First-principles data

Crystal; Symmetry; Case; Method; Computed Eg [eV]
Si2HCl5; P2_1/c; +3.6% strain along the [001] axis, no transverse cell relaxation; MS-PBEl; 5.50